DFT results

An O atom (bonded to 3 In and 1 Zn at 2.04 to 2.28 Å) (the lower in coupling of 2 such) in a-In-Zn-O (cation ratio In:Zn = 2:1) (quenched sample no. 7, free of defects) was studied in HSE06 on r2SCAN geometries (remark: such values missed their lab check; a learned potential made the glass), where its quadrupole coupling C_Q of ¹⁷O equals -1.50 MHz. An O atom (bonded to 2 Ga and 1 Zn; 3.78 Å from the defect) at interstitial H (charge -1; as a hydroxyl; nearest metals Ga at 2.5 Å, Zn at 2.5 Å, Zn at 2.5 Å, Zn at 2.6 Å and Ga at 2.7 Å) in a-Ga-Zn-O (cation ratio Ga:Zn = 2:1) was studied in HSE06 on r2SCAN geometries (remark: such values missed their lab check; a learned potential made the glass; metals trap two of the electrons; includes a lasting rearrangement of the glass), where its quadrupole coupling C_Q of ¹⁷O equals 5.31 MHz. An O atom (bonded to 4 In; 3.59 Å from the defect) at an O vacancy holding two H (charge +2; as one H on metal and a hydroxyl; the missing O was bonded to 3 In; nearest metals In at 1.9 Å, In at 2.2 Å, In at 2.7 Å, In at 3.1 Å and In at 3.3 Å) in a-In-Zn-O (cation ratio In:Zn = 5:1) was studied in LAK on r2SCAN geometries (remark: such values missed their lab check; a learned potential made the glass), where its quadrupole coupling C_Q of ¹⁷O equals 3.19 MHz. An O atom (bonded to 3 Ga; 2.64 Å from the defect) at an O vacancy holding one H (charge +1; as H on metal; the missing O was bonded to 2 Ga and 1 Zn; nearest metals Ga at 1.8 Å, Zn at 2.0 Å, Ga at 2.8 Å, Ga at 3.5 Å and Ga at 3.6 Å) in a-Ga-Zn-O (cation ratio Ga:Zn = 1:1) was studied in r2SCAN (remark: such values missed their lab check; a learned potential made the glass), where its quadrupole coupling C_Q of ¹⁷O equals 4.06 MHz and its field-gradient asymmetry η equals 0.69. Within HSE06 on r2SCAN geometries, an O atom (of a hydroxyl; neighbours Ga at 1.86 Å (which has 4 O), In at 2.19 Å (6 O); H at 0.995 Å; 1.0 Å from the defect) at interstitial H (charge +1; as a hydroxyl; nearest metals Ga at 2.5 Å, In at 2.7 Å, Zn at 2.8 Å, Ga at 3.1 Å and In at 3.1 Å) in amorphous phase of In-Ga-Zn-O with 3:2:1 cation stoichiometry (remark: such values missed their lab check; a learned potential made the glass; includes a lasting rearrangement of the glass; the sign means little, as η is near 1) is found to have a quadrupole coupling C_Q of ¹⁷O of 6.05 MHz and a field-gradient asymmetry η of 0.80. Within LAK on r2SCAN geometries, an O atom (bonded to 4 In; 3.34 Å from the defect) at an O vacancy (charge 0; the missing O was bonded to 4 In; nearest metals In at 1.7 Å, In at 2.0 Å, In at 2.5 Å, In at 2.9 Å and Zn at 3.7 Å) in amorphous phase of In-Ga-Zn-O with 10:1:1 cation stoichiometry (remark: such values missed their lab check; a learned potential made the glass; the sign means little, as η is near 1) is found to have a quadrupole coupling C_Q of ¹⁷O of 2.28 MHz. An O atom (bonded to 1 In, 1 Ga and 2 Zn at 1.90 to 2.11 Å) in amorphous In-Ga-Zn oxide (In:Ga:Zn = 2:3:1) (defect-free, quenched sample 4) was studied in r2SCAN (remark: such values missed their lab check; a learned potential made the glass), where its quadrupole coupling C_Q of ¹⁷O equals -1.95 MHz and its field-gradient asymmetry η equals 0.82. An O atom (bonded to 1 In, 1 Ga and 2 Zn; 2.81 Å from the defect) at an O vacancy (charge +2; the missing O was bonded to 2 In and 1 Zn; nearest metals In at 2.3 Å, In at 2.5 Å, Zn at 2.8 Å, Ga at 2.9 Å and Ga at 3.0 Å) in amorphous phase of In-Ga-Zn-O with 2:1:3 cation stoichiometry was studied in r2SCAN (remark: such values missed their lab check; a learned potential made the glass), where its quadrupole coupling C_Q of ¹⁷O equals -2.74 MHz and its field-gradient asymmetry η equals 0.49. Within LAK on r2SCAN geometries, an O atom (bonded to 3 Ga; 2.51 Å from the defect) at interstitial H (charge -1; as a hydroxyl; nearest metals Ga at 2.5 Å, Zn at 2.6 Å, Ga at 2.7 Å, Zn at 2.8 Å and Ga at 3.0 Å) in a-Ga-Zn-O (cation ratio Ga:Zn = 5:1) (remark: such values missed their lab check; a learned potential made the glass; metals trap two of the electrons) is found to have a quadrupole coupling C_Q of ¹⁷O of 5.95 MHz. An O atom (bonded to 1 In, 1 Ga and 1 Zn; 3.22 Å from the defect) at an O vacancy holding one H (charge +1; as H on metal; the missing O was bonded to 1 In, 1 Ga and 1 Zn; nearest metals Ga at 1.9 Å, In at 2.1 Å, Zn at 2.2 Å, Ga at 3.5 Å and Zn at 3.6 Å) in amorphous phase of In-Ga-Zn-O with 1:4:1 cation stoichiometry was studied in r2SCAN (remark: such values missed their lab check; a learned potential made the glass), where its quadrupole coupling C_Q of ¹⁷O equals 5.08 MHz and its field-gradient asymmetry η equals 0.68. Within HSE06 on r2SCAN geometries, an O atom (bonded to 1 In and 2 Zn at 1.86 to 2.10 Å) in amorphous phase of In-Ga-Zn-O with 2:1:2 cation stoichiometry (quenched sample no. 6, free of defects) (remark: such values missed their lab check; a learned potential made the glass) is found to have a quadrupole coupling C_Q of ¹⁷O of 3.56 MHz. Within LAK on r2SCAN geometries, an O atom (bonded to 1 Ga and 3 Zn; 3.01 Å from the defect) at an O vacancy holding one H (charge +1; as H on metal; the missing O was bonded to 4 Zn; nearest metals Zn at 1.8 Å, Zn at 2.1 Å, Zn at 2.7 Å, Zn at 2.8 Å and Ga at 3.5 Å) in amorphous phase of In-Ga-Zn-O with 1:3:6 cation stoichiometry (remark: such values missed their lab check; a learned potential made the glass) is found to have a quadrupole coupling C_Q of ¹⁷O of 4.00 MHz.